Calculated properties

Within GGA-PBEsol, monoclinic Ni3AlZn2Ga [C2/m] is found to have a density of states within about 0.4 eV of the Fermi energy of 0.477 states/eV per atom and a ΔE_mix vs. R-3m Ni3Zn3Ga and R-3m Ni3Al3Ga of 5.868 meV atom⁻¹.
tetragonal BaMgGe [P4/nmm] was studied in GGA-PBEsol, where its density of states within about 0.4 eV of the Fermi energy equals 0.188 states/eV per atom, its GH equals 24.33 GPa, its Hill Young's modulus EH equals 59.45 GPa, its C11 equals 77.09 GPa, its C12 equals 11.28 GPa and its C13 equals 22.09 GPa.
orthorhombic BaAgCdGe2 [F222] was studied in r²SCAN, where its density of states within about 0.4 eV of the Fermi energy equals 0.263 states/eV per atom.
Within r2SCAN+SOC, tetragonal Ti2WIn [P4/mmm] is found to have a density of states within about 0.4 eV of the Fermi energy of 0.606 states/eV per atom.
A neutral Zn vacancy (next to 10 Zn) in triclinic SrAuZn11 [P-1] (26-atom cell) was studied in SG4, where its density of states within about 0.4 eV of the Fermi energy equals 0.342 states/eV per atom.
Neutral interstitial In in trigonal Y3IrPtAgIn3 [P3] (27-atom cell) was studied in r²SCAN, where its density of states within about 0.4 eV of the Fermi energy equals 0.471 states/eV per atom.
Within LDA, Pt incorporated on the Ir sublattice (14-fold site) in rhombohedral Zr3Ir4 [R-3] (1 in 16) is found to have a density of states within about 0.4 eV of the Fermi energy of 0.584 states/eV per atom.
In3AlN3P [P3m1] was studied in HISS, where its density of states within about 0.4 eV of the Fermi energy equals 0.043 states/eV per atom.
Neutral Pt on the Au site in tetragonal PtPd3Au2 [P4/mmm] (24-atom cell) was studied in LDA, where its density of states within about 0.4 eV of the Fermi energy equals 1.224 states/eV per atom.
Bi incorporated on the As sublattice in tetragonal CaPd2PAs [I4mm] (1 in 9) was studied in HSE, where its density of states within about 0.4 eV of the Fermi energy equals 0.310 states/eV per atom.
Within GGA-PBEsol, a sheet of ZrTi2Se6 is found to have a density of states within about 0.4 eV of the Fermi energy of 0.251 states/eV per atom.
Ga substituting for Pt in Pt3Cu5 [R-3m] (1 in 12) was studied in HSE, where its density of states within about 0.4 eV of the Fermi energy equals 0.311 states/eV per atom.
A neutral Mg vacancy in hexagonal SrMg3Ag2 [P6/mmm] (36-atom cell) was studied in HSE12, where its density of states within about 0.4 eV of the Fermi energy equals 0.426 states/eV per atom.
Sn incorporated on the Si sublattice in orthorhombic MgScAu2Si2 [Amm2] (1 in 8) was studied in r2SCAN+SOC, where its density of states within about 0.4 eV of the Fermi energy equals 0.295 states/eV per atom.
Within HSE, Sr incorporated on the La sublattice in hexagonal LaPt2Ag3 [P6/mmm] (1 in 6) is found to have a density of states within about 0.4 eV of the Fermi energy of 0.269 states/eV per atom.
Within r²SCAN, a neutral Cr vacancy in cubic ScTaCr4 [F-43m] (24-atom cell) is found to have a density of states within about 0.4 eV of the Fermi energy of 0.880 states/eV per atom.
Neutral Cu on the Ga site (4-fold site) in tetragonal La2Cu4Ga3Sn [P-4m2] (30-atom cell) was studied in GGA-PBEsol, where its density of states within about 0.4 eV of the Fermi energy equals 0.564 states/eV per atom.
Within HSEsol, orthorhombic ZrTa3Ga2 [Fmm2] is found to have a density of states within about 0.4 eV of the Fermi energy of 0.372 states/eV per atom.
Within HSE, tetragonal Ga2AlTe4 [I-42m] is found to have a density of states within about 0.4 eV of the Fermi energy of 0.366 states/eV per atom.
Within GGA-PBEsol, Te incorporated on the Sb sublattice in rhombohedral ordered ScAs0.5Sb0.5 [R-3m] (1 in 7) is found to have a density of states within about 0.4 eV of the Fermi energy of 0.236 states/eV per atom.
Within HSE, tetragonal HfCo2Ga [P4/mmm] (remark: doubtful: the average over energy may be far from the value at the Fermi level itself, and can even change the other way) is found to have a density of states within about 0.4 eV of the Fermi energy of 0.338 states/eV per atom.
P incorporated on the O sublattice (next to 1 Ga) in monoclinic Ca2MnGaO5 [Cm] (1 in 20) was studied in HSE, where its density of states within about 0.4 eV of the Fermi energy equals 0.033 states/eV per atom, its spin polarization near EF equals 99.19 %, its total magnetic moment per cell equals 15 Bohr magnetons and its maximum spin magnetic moment on a single atom equals 3.528 Bohr magnetons.
Within HSE, Ag incorporated on the Cu sublattice (4-fold site) in orthorhombic Y2Cu3GaGe4 [C222] (1 in 9) is found to have a density of states within about 0.4 eV of the Fermi energy of 0.159 states/eV per atom.
orthorhombic Mg2PtPd [Cmmm] was studied in MN15-L, where its density of states within about 0.4 eV of the Fermi energy equals 0.249 states/eV per atom.
Within r²SCAN, ZrPd6Ga [P4/mmm] is found to have a density of states within about 0.4 eV of the Fermi energy of 0.387 states/eV per atom.
A neutral Co vacancy (site 1 of 3) in Co7Pd [P-6m2] (24-atom cell) was studied in r²SCAN, where its density of states within about 0.4 eV of the Fermi energy equals 0.810 states/eV per atom, its spin polarization near EF equals -68.79 %, its total magnetic moment per cell equals 37.97 Bohr magnetons and its maximum spin magnetic moment on a single atom equals 2.008 Bohr magnetons.
Cu substituting for Mg in MgTiZn [P4/nmm] (1 in 8) was studied in HSE, where its density of states within about 0.4 eV of the Fermi energy equals 0.461 states/eV per atom.
Within HSE06+D3(BJ), Se incorporated on the Te sublattice (6-fold site) in hexagonal Sb2Te [P-3m1] (1 in 12) (remark: doubtful) is found to have a density of states within about 0.4 eV of the Fermi energy of 0.097 states/eV per atom.
Ru incorporated on the Al sublattice in cubic triiron aluminide (Fe3Al) [Fm-3m] (1 in 8) was studied in GGA-PBEsol, where its density of states within about 0.4 eV of the Fermi energy equals 1.061 states/eV per atom, its spin polarization near EF equals -11.57 %, its total magnetic moment per cell equals 46.47 Bohr magnetons and its maximum spin magnetic moment on a single atom equals 2.351 Bohr magnetons.
Within r²SCAN, a neutral Nb vacancy in tetragonal potassium hexachloroniobate(IV) (K2NbCl6) [P4/mnc] (36-atom cell) is found to have a density of states within about 0.4 eV of the Fermi energy of 0.497 states/eV per atom.
tetragonal CaCoCuGe2 [I-4m2] was studied in GGA-PBEsol, where its density of states within about 0.4 eV of the Fermi energy equals 0.684 states/eV per atom, its spin polarization near EF equals -11.62 % and its maximum spin magnetic moment on a single atom equals 0.424 Bohr magnetons.
Within r²SCAN, Pd incorporated on the Al sublattice in B2 IrAl [Pm-3m] (1 in 16) is found to have a density of states within about 0.4 eV of the Fermi energy of 0.207 states/eV per atom.